Computed values

According to DFT-PBEsol, the Si vacancy on Ni/Si-terminated δ-Ni2Si(001) (ideal cut, lowest-energy termination) (remark: not checked against measurements; its lowest form is Si vacancy plus Ni vacancy plus Ni adatom; a lower form of the defect may exist; may not be converged with the cell's size; this ideal face wouldn't be stable in equilibrium) has an effective formation energy (against the bulk, stoichiometric crystal at 300 °C) of 0.10 eV.
According to r2SCAN+rVV10, the reaction O-H* + MoO2Cl2 → O-MoO2Cl* + HCl at a full inhibitor layer of butylamine (bound by BuNH2 + OH* → C4H10N* + H2O; 3.6 per nm²), less one molecule per cell, on amorphous Al2O3 film surface with an areal OH density of 7.2/nm² (1.11 nm² cell) (remark: not checked against measurements; one patch of a glass that a learned potential made; the separated products may be too high; the slab has a lower form) has a reaction energy (from the separated reactants to the separated products) of -0.48 eV.
At the ωB97X-D3(BJ) level, the gas-phase reaction MoO2Cl2 + C6H5OH → MoO(OC6H5)(OH)Cl2 (second reactant: a molecular model of a phenolic hydroxyl; surface modeled: an oxidised carbon mask, or a resist) shows a Hirshfeld charge on the Mo in the first reactant of 0.89 e, a H-O distance (reacting bond in the second reactant) of 0.96 Å and a H-O Mayer bond order (reacting bond in the second reactant) of 0.96.
According to DD-PBE0 on HSE06 geometries, a N vacancy (V_N) in wurtzite AlN (charge 0, spin 1/2, about Cs symmetry, nucleus: Al with 3 N at 1.89 to 1.93 Å, 3.12 Å from the atom with the most spin, mean of 3 alike) (remark: the isotropic part lacks core polarization) has an isotropic ²⁷Al hyperfine coupling a of 164 MHz and an axial ²⁷Al hyperfine coupling b (A∥ = a + 2b) of 13.9 MHz.
At the LAK on r2SCAN geometries level, an O atom (bonded to 1 In, 1 Ga and 1 Zn; 1.94 Å from the defect) at interstitial H (charge +1; as a hydroxyl; nearest metals Ga at 2.3 Å, Zn at 2.5 Å, Zn at 2.5 Å, In at 2.6 Å and Zn at 2.7 Å) in amorphous InGaZnO4 (remark: such values missed their lab check; a learned potential made the glass) shows a quadrupole coupling C_Q of ¹⁷O of 4.72 MHz.
At the r2SCAN+rVV10//rev-vdW-DF2 level, the reaction Al(Me-amd)(CH3)2* → Al(Me-amd)(CH3)* + CH3* on Ru(0001) (Me-amd: N,N'-dimethylacetamidinate) (remark: the same calculation in rev-vdW-DF2 missed its lab check) shows an energy of the transition state relative to the gas-phase reactant of -3.02 eV.
At the r2SCAN+rVV10//rev-vdW-DF2 level, CCHCHC(a) → CHCHC(a) + C(a) on the molybdenum (321) surface (remark: the same calculation in rev-vdW-DF2 missed its lab check) shows an activation barrier from the adsorbed reactant of 0.83 eV.
At the DD-r2SCAN level, a vacancy–H defect pair (V_N–H_i) in wurtzite GaN in P63mc, no. 186 (net spin 1 μB at charge +1 and 0 μB at charge 0) (remark: one charge is never the lowest (negative U); such values missed their lab check) shows a vertical emission energy if radiative (electron capture at charge +1) of 0.23 eV, a vertical photoionization energy (electron release from charge 0) of 2.44 eV, a vertical emission energy if radiative (hole capture at charge 0) of 1.25 eV and a vertical photoionization energy (hole release from charge +1) of 3.46 eV.
At the RPBE//rev-vdW-DF2 level, the reaction CH3C(O)CHCCHC* → CH2C(O)CHCCHC* + H* on Ir(111) shows an activation barrier from the adsorbed reactant of 1.13 eV.
At the DFT-HSE06 level, an As–N defect pair (As_Si–N_C) in 4H-SiC in P63mc, no. 186 (4H polytype, charge +1, spin 1/2, on the hexagonal site of C and the quasi-cubic site of Si, about Cs symmetry, nucleus: C with 3 Si at 1.88 to 1.91 Å and 1 As at 1.92 Å, 1.92 Å from the atom with the most spin, mean of 2 alike) shows a principal ¹³C hyperfine value (smallest in size) of 7.40 MHz, a principal ¹³C hyperfine value (middle in size) of 7.70 MHz, a principal ¹³C hyperfine value (largest in size) of 22.5 MHz and a core-polarization part of the isotropic ¹³C hyperfine coupling of -4.05 MHz.
According to RPBE//rev-vdW-DF2, the reaction SiI3N(C(CH3)(NCH3))(CH3)* → SiI2N(C(CH3)(NCH3))(CH3)* + I* on Sc/Si-terminated ScSi(010) (axes c < a < b) (remark: it probably has a faster way to split; no saddle, as the path falls straight to the products; a reactant or product has no intact minimum; further bonds break past the saddle) has an energy of the proposed path's top relative to the gas-phase reactant of -0.75 eV.
According to ωB97M-V//ωB97X-D3(BJ), gaseous Rh(Me-amd)(C2H4)2⁺ (cation of: (N,N'-dimethylacetamidinato)bis(ethylene)rhodium) has a ground-state spin multiplicity of 2.
According to rev-vdW-DF2, *CH2NHC → *CH2NC + *H on CoSi2(111) (Si-terminated) (remark: not checked against measurements) has a reaction energy (each species adsorbed separately) of 0.38 eV.
At the r2SCAN + transition-state theory level, an O vacancy in amorphous In2O3 (180-atom sample no. 4) (remark: a learned potential made the glass; not checked against measurements) shows an activation energy of the defect's diffusivity (charge +2, 100 to 400 °C) of 0.87 eV and a log10 of the diffusivity's Arrhenius prefactor in cm²/s (charge +2, 100 to 400 °C) of -1.9.
At the CCSD(T)//ωB97X-D3(BJ) level, the electron-induced ion-pair dissociation of gaseous CoBr(CO)2 into CO⁺ and CoBr(CO)⁻ (remark: not checked against measurements) shows a thermochemical threshold energy at 0 K of 12.95 eV.
At the HSE06 on r2SCAN geometries level, a Ga atom (bonded to 4 O; 3.88 Å from the defect) at an O vacancy (charge +2; the missing O was bonded to 2 Ga and 1 Zn; nearest metals Zn at 2.7 Å, Ga at 2.7 Å, Ga at 3.1 Å, Zn at 3.7 Å and Ga at 3.8 Å) in amorphous oxide of Ga and Zn in the atomic ratio 1:1 (remark: such values missed their lab check; a learned potential made the glass; the sign means little, as η is near 1) shows a quadrupole coupling C_Q of ⁷¹Ga of -22.6 MHz.
According to DD-PBE0, Cl occupying the oxygen site in amorphous 1:3:6 In-Ga-Zn oxide (at an O site originally bonded to Ga at 1.85 Å, Zn at 1.96 Å, Zn at 2.05 Å, In at 2.63 Å) (remark: a learned potential made the glass; not checked against measurements; one site in one model) has a transition level below conduction band (+1/-1) of -0.26 eV.
At the DFT-r2SCAN level, heavily doped InAs (F-43m) with 3.12% substitution of In by Be ([Be] = 5.6×10²⁰ cm⁻³) (periodic array of neutral dopants, at the undoped r2SCAN+rVV10 lattice, no spin-orbit coupling) (remark: not checked against measurements) shows a Fermi level below the valence band edge of 0.174 eV and a Fermi level below the conduction band edge of 0.341 eV.
According to PBE0-D3(BJ), the gas-phase reaction SiF4(AsH3) → SiF4 + AsH3 (remark: a ligand is only loosely held) has a Si-As distance to the leaving ligand in the reactant of 3.820 Å, a total Wiberg-Mayer bond order to the leaving ligand of 0.03, a Bader charge on the leaving ligand in the reactant of 0.03 e and an electronic dissociation energy to unrelaxed fragments of 9 kJ/mol.
According to PBE0-D3(BJ)//ωB97X-D3(BJ), the gas-phase dissociative ionization e⁻ + Si(nPr)(OMe)2 → Si(nPr)(OMe)⁺ + OCH3 + 2 e⁻ (remark: not checked against measurements) has a thermochemical threshold energy at 0 K of 10.77 eV.
At the r2SCAN+rVV10 with PBEsol's Born charges and ε∞ level, gallium-doped TiO2 anatase (2 Ga in place of titanium and 1 vacant oxygen site in 8 formula units) (lowest arrangement found, stress-free, space group C2/m, the ideal anatase cell's axes a ≤ b, single domain at 0 K and fixed strain) (remark: this method missed its lab check; the anatase cell is probably only metastable) shows a lowest principal static permittivity of 17.4, a middle principal static permittivity of 20.8 and a highest principal static permittivity of 25.0.
According to r2SCAN+rVV10, one CO2 molecule on suspended single-layer h-BN with a tetravacancy (one N plus its three neighbors) whose 6 edge atoms are substituted with O (in its physisorption well) has a distance of its centre of mass from the sheet's mid-plane of 2.47 Å, a lateral distance of its centre of mass from the defect's centre of 0.76 Å, an acute angle between the molecule's axis and the sheet's normal of 79 degrees, a Bader charge of the molecule of -0.01 e, a shortest distance from the molecule's O to the sheet's B of 2.93 Å and a shortest distance from the molecule's O to the sheet's O of 3.03 Å.
According to PBE0-D3(BJ)//ωB97X-D3(BJ), gaseous Bi(NH2) (name: amidobismuth) (remark: the singlet is spin-contaminated, so the true gap is probably about twice this) has an electronic energy of the singlet relative to the triplet of 0.25 eV.
At the ωB97M-V//ωB97X-D3(BJ) level, the gas-phase dissociation ZnEt2(NH3)⁺ → ZnEt2 + NH3⁺ (remark: not checked against measurements) shows a dissociation energy at 0 K of 3.23 eV.
According to transition-state theory on HSE06-D3(BJ)//r2SCAN+rVV10, the reaction MoF6 → MoF5* + F* (with one of the surface's O pulled off it and onto the Mo in the product's settled form) on amorphous HfO2 film surface with an areal OH density of 6.7/nm² (1.19 nm² cell, gas at 10 Pa) (remark: r2SCAN+rVV10 missed its lab check on sticking probabilities; a higher saddle may lie on the way; includes a rearrangement of the surface; one patch of a glass that a learned potential made; other bonds change too) has a Arrhenius activation energy of the reaction from the adsorbed state (250 °C) of 0.35 eV and a log10 of the rate constant of the reaction from the adsorbed state in s⁻¹ (250 °C) of 8.9.
According to RPBE//rev-vdW-DF2, the reaction BH2* → BH* + H* on Cu(111) (remark: not checked against measurements) has a reaction energy (each species adsorbed separately) of 0.26 eV.
At the PBEsol ΔSCF on r2SCAN+rVV10 geometries level, a surface Mg atom (bonded to 5 O; 2.2 Å below the adsorbate-free surface's top heavy atom) beside intact adsorbed ZrCl4 on clean (100) surface of MgO (coverage 0.71 per nm²) (remark: its lab check passed, but had no case like this; its calibration, in a metal, may not carry over; a bond of the surface opens) shows a core-level Mg 2p3/2 binding energy (from the vacuum level of the adsorbate-free surface, calibrated to one measured line) of 53.47 eV.
According to r2SCAN+rVV10, lone potassium atom on a free-standing one-layer 1H-MoSe2 membrane with one missing Se atom in the top face (where it lands from below) (remark: this method missed its lab check) has a height above the sheet's mid-plane of -4.18 Å.
According to HSE06 on r2SCAN+rVV10 geometries, AlN with dual cation substitution by Ca (4.17%) and Ti (4.17%) in the layered-hexagonal (h-BN-type) phase, layers held planar (stress-free, one quasi-random Al44Ca2Ti2N48 cell) (remark: this method missed its lab check) has a calculated band gap (counting any defect levels) of 2.9 eV.
At the r2SCAN on HSE06 geometries level, P on Si's site next to a vacancy of N in beta-Si3N4 in P63/m (charge +1, spin 1/2, on the N site with 3 Si at a mean 1.74 Å, about C1 symmetry, nucleus: Si with 4 N at 1.73 Å, 5.89 Å from the atom with the most spin) (remark: this charge is never the stable one; the isotropic part lacks core polarization) shows an isotropic ²⁹Si hyperfine coupling a of -17.7 MHz and an axial ²⁹Si hyperfine coupling b (A∥ = a + 2b) of -1.64 MHz.
According to RPBE on rescaled r2SCAN geometries, cubic Mo3Si in Pm-3n, no. 223 (remark: not checked against measurements) has a bulk ballistic conductance per area at 300 K (along [1-21]) of 0.775 ×10¹⁵ S/m².
According to DFT-r2SCAN, a Ga atom (bonded to 4 O; 2.70 Å from the defect) at interstitial H (charge +1; as a hydroxyl; nearest metals Ga at 2.4 Å, Ga at 2.7 Å, In at 2.8 Å, Ga at 3.1 Å and Ga at 3.4 Å) in amorphous In-Ga-Zn oxide (In:Ga:Zn = 3:2:1) (remark: not checked against measurements; a learned potential made the glass; without the cell's charged background, about 0.2 eV higher per unit of positive charge; with the core hole its sign may differ) has an initial-state Ga 1s binding-energy shift (relative to its element's mean in the defect-free film) of 0.07 eV and an initial-state Ga 1s binding-energy shift (relative to the same atom without the defect) of 0.17 eV.